Simulation summary

| formula | space group | theory | result |
|---|---|---|---|
| Y2CdGe2 | No. 127 | r²SCAN | rms vibrational amplitude of yttrium along a single axis at T = 0 K 0.038 Å; rms vibrational amplitude of cadmium along a single axis at T = 0 K 0.045 Å; rms vibrational amplitude of germanium along a single axis at T = 0 K 0.041 Å |
| LiCaN | Pnma | r²SCAN | rms vibrational amplitude of lithium along a single axis at T = 0 K 0.081 Å; rms vibrational amplitude of calcium along a single axis at T = 0 K 0.047 Å; rms vibrational amplitude of nitrogen along a single axis at T = 0 K 0.061 Å |
| KLiSO4 | P31c | r²SCAN | rms vibrational amplitude of potassium along a single axis at T = 0 K 0.064 Å; rms vibrational amplitude of lithium along a single axis at T = 0 K 0.082 Å; rms vibrational amplitude of sulfur along a single axis at T = 0 K 0.046 Å; rms vibrational amplitude of oxygen along a single axis at T = 0 K 0.074 Å |
| MnSbSe2Br | No. 62 | r2SCAN+rVV10 | rms vibrational amplitude of manganese along a single axis at T = 0 K 0.053 Å; rms vibrational amplitude of antimony along a single axis at T = 0 K 0.043 Å; rms vibrational amplitude of selenium along a single axis at T = 0 K 0.044 Å; rms vibrational amplitude of bromine along a single axis at T = 0 K 0.050 Å |
| SrCa2N2 | P-3m1 | r²SCAN | rms vibrational amplitude of strontium along a single axis at T = 0 K 0.049 Å; rms vibrational amplitude of calcium along a single axis at T = 0 K 0.050 Å; rms vibrational amplitude of nitrogen along a single axis at T = 0 K 0.066 Å |
| LaYGa2O6 | No. 26 | r²SCAN | rms vibrational amplitude of lanthanum along a single axis at T = 0 K 0.032 Å; rms vibrational amplitude of yttrium along a single axis at T = 0 K 0.036 Å; rms vibrational amplitude of gallium along a single axis at T = 0 K 0.035 Å; rms vibrational amplitude of oxygen along a single axis at T = 0 K 0.055 Å |
| LaNi4B | No. 191 | r²SCAN | rms vibrational amplitude of lanthanum along a single axis at T = 0 K 0.036 Å; rms vibrational amplitude of nickel along a single axis at T = 0 K 0.043 Å; rms vibrational amplitude of boron along a single axis at T = 0 K 0.058 Å |
| Fe6Si2B | No. 189 | r²SCAN | rms vibrational amplitude of iron along a single axis at T = 0 K 0.040 Å; rms vibrational amplitude of silicon along a single axis at T = 0 K 0.046 Å; rms vibrational amplitude of boron along a single axis at T = 0 K 0.061 Å |